Crystal & System & Method & Remark & ¹⁷O quadrupolar coupling constant C_Q [MHz] \\
\hline
InGaZnO₄ (amorphous) & O atom (bonded to 2 Ga and 1 Zn; 2.78 Å from the defect) at an O vacancy holding one H (charge +1; as H on metal; the missing O was bonded to 2 Ga and 1 Zn; nearest metals Ga at 1.8 Å, Zn at 2.0 Å, Ga at 2.8 Å, Zn at 3.2 Å and In at 3.3 Å) & HSE06 on r2SCAN geometries & such values missed their lab check; a learned potential made the glass & 5.24 \\